Calculated properties

1. bare α-Al2O3(0001), reaction SiH2(NEt2)2 → SiH2(NEt2)* + NEt2* (dissociative adsorption), 1.37 nm² cell: r2SCAN+rVV10 final length of the Si-O bond formed in the reaction 1.76 Å, final length of the N-Al bond formed in the reaction 1.81 Å